{"formula": "rutile SnO2", "sg": "P42/mnm", "case": "Mo on Sn's site, charge 0, spin 1, about C2h symmetry", "xc": "PBEsol on HSE06 geometries", "remark": "not a gapped ground state in this method", "spin population summed over all Mo atoms [electrons]": 1.29, "spin population summed over all O atoms [electrons]": 0.49, "spin population summed over all Sn atoms [electrons]": 0.21}